First-principles data

LDA run on fcc Al, neutral O_i center, 27-atom host supercell, chemical potentials taken from the elemental phases (remark: doubtful: it includes the strain energy of another functional's geometry) finished: energy of formation = -4.16 eV
r²SCAN+D3(BJ) run on ordered Sn0.25Si0.75O2 (Immm), neutral Vac_O center (site 2 of 3), 48-atom host supercell, chemical potentials taken from the elemental phases finished: energy of formation = 6.93 eV